With DFT-LDA, we obtain for MgMoN2 (P63/mmc) (-0.5% uniaxial strain along [11-20]) a hole mass (harmonic mean over directions) of 0.399 m_e, an energy relative to the unstrained cell of 0.433 meV/atom and a uniaxial stress, positive in tension of -2.715 GPa. With r²SCAN+SOC, we obtain for CaBeAsH (P3m1) (at the lattice parameters of CaBePH) a hole mass (harmonic mean over directions) of 0.446 m_e. Calculations on Sr3WO6 (Fm-3m) (at 3 GPa) with mBJ (remark: doubtful) yield a hole mass (harmonic mean over directions) of 2.117 m_e. With GLLB-SC, we obtain for baddeleyite-type TiO2 (P21/c) (+1% uniaxial strain along [010]) a hole mass (harmonic mean over directions) of 1.167 m_e. As measured, unstrained TiO2 (anatase, I41/amd) has a hole mass of 0.8 m_e. Calculations on C2N2 (Pbca) (2 GPa) with DFT-LDA yield a hole mass (harmonic mean over directions) of 2.748 m_e. With LMBJ, we obtain for alpha-Mg2C3 (remark: doubtful) a hole mass (harmonic mean over directions) of 1.422 m_e. Calculations on SnHgS2 (P3m1) (2 GPa) with DFT (PBEsol) (remark: doubtful: the gap is so narrow that the bands may be inverted) yield a hole mass (harmonic mean over directions) of 0.492 m_e. Calculations on CaCdNb4O12 (C2/m) (ε = -1.5% along [010], all other strain components zero) with r2SCAN meta-GGA (remark: doubtful) yield a hole mass (harmonic mean over directions) of 1.415 m_e. With r²SCAN+D3(BJ), we obtain for NbOBrI2 (C2/m) (-1% isotropic strain within the (010) plane) a hole mass (harmonic mean over directions) of 1.095 m_e, an energy relative to the unstrained cell of 0.879 meV/atom and a mean in-plane stress, positive in tension of -0.397 GPa. With r2SCAN meta-GGA, we obtain for YCoZn4 (F-43m) (7.5 GPa) a hole mass (harmonic mean over directions) of 0.219 m_e. Calculations on PbMg3SeTe3 (Pmm2) with HLE17 yield a hole mass (harmonic mean over directions) of 0.975 m_e. With r2SCAN meta-GGA, we obtain for normal spinel Mg2SnO4 a hole mass (harmonic mean over directions) of 0.834 m_e. Calculations on La2ZrN2Se2 (I4/mmm) with r2SCAN meta-GGA yield a hole mass (harmonic mean over directions) of 0.362 m_e. Calculations on C14H8Se2 (P2_1/c) with HLE17 (remark: doubtful) yield a hole mass (harmonic mean over directions) of 3.573 m_e. With r²SCAN+rVV10, we obtain for C5FeO5 (C2/c) (+1.2% isotropic strain within the (100) plane) (remark: doubtful) a hole mass (harmonic mean over directions) of 6.179 m_e. Calculations on Sn3PtS7Te (R3m) (under uniaxial strain of +2% in the [0001] direction) with r2SCAN meta-GGA yield a hole mass (harmonic mean over directions) of 0.870 m_e, an energy relative to the unstrained cell of 2.860 meV/atom and a uniaxial stress, positive in tension of 1.930 GPa. With r2SCAN meta-GGA, we obtain for ordered BaSn0.25Ge0.75O3 (P1) (-2% isotropic strain within the (001) plane) (remark: doubtful) a hole mass (harmonic mean over directions) of 3.021 m_e. With r²SCAN+rVV10, we obtain for GeClBr (C2/m) (4 GPa) a hole mass (harmonic mean over directions) of 0.938 m_e. With rev-vdW-DF2, we obtain for HCl (Pnma) a hole mass (harmonic mean over directions) of 1.566 m_e. With BLYP, we obtain for CaHfN2 (Pmmn) a hole mass (harmonic mean over directions) of 0.619 m_e, a shear modulus (Hill average) of 28.98 GPa, a Young's modulus (Hill average) of 80.24 GPa, a Poisson's ratio (Hill average) of 0.384 and a longitudinal speed of sound in a polycrystal of 4.977 km/s. With AK13, we obtain for Au2SiSe3 (Cc) a hole mass (harmonic mean over directions) of 0.737 m_e. With r²SCAN+rVV10, we obtain for Ge3NO4F3 (R3) a hole mass (harmonic mean over directions) of 3.713 m_e. Calculations on MgCd2Zn2O5 (C2221) with r2SCAN meta-GGA (remark: doubtful) yield a hole mass (harmonic mean over directions) of 1.757 m_e. With TASK, we obtain for C6H10O6 (C2) (2 GPa) (remark: doubtful) a hole mass (harmonic mean over directions) of 2.611 m_e. Calculations on KFeSe2 (C2/c) (+1.5% biaxial strain in (001), no Poisson relaxation) with r2SCAN meta-GGA yield a hole mass (harmonic mean over directions) of 1.071 m_e, a largest spin moment on one atom of 3.391 μB, an energy relative to the unstrained cell of 1.292 meV/atom and a mean in-plane stress, positive in tension of 0.542 GPa. Experimentally, unstrained KFeSe2 (C2/c) has an ordered moment of 3 μB (for Fe, moment perpendicular to chain). Calculations on CsRbK2Sr4Bi4 (I4mm) (+1.6% biaxial strain in the (001) plane) with WC yield a hole mass (harmonic mean over directions) of 0.679 m_e, a median energy of the optical transitions of 2.823 eV, an energy relative to the unstrained cell of 1.318 meV/atom and a mean in-plane stress, positive in tension of 0.307 GPa. With HSE06 hybrid DFT, we obtain for Lu4Sc2RhO12 (P1) (remark: doubtful) a hole mass (harmonic mean over directions) of 1.338 m_e. With r²SCAN-L, we obtain for C6H16I2N2Pd (C2/c) (3 GPa) (remark: doubtful) a hole mass (harmonic mean over directions) of 1.845 m_e. With rSCAN, we obtain for ordered GaP0.6As0.4 (C2) a hole mass (harmonic mean over directions) of 0.191 m_e. Calculations on Ca2Lu2O5 (P4/mmm) with HISS+SOC (remark: doubtful) yield a hole mass (harmonic mean over directions) of 1.329 m_e. With DFT-LDA, we obtain for SrCuSeF (P4/nmm) (at the lattice parameters of SrCuSF) (remark: doubtful) a hole mass (harmonic mean over directions) of 0.573 m_e. Calculations on C4H12Br4FeP (F-43m) (0.5 GPa) with rVV10 yield a hole mass (harmonic mean over directions) of 0.983 m_e and a largest spin moment on one atom of 3.664 μB.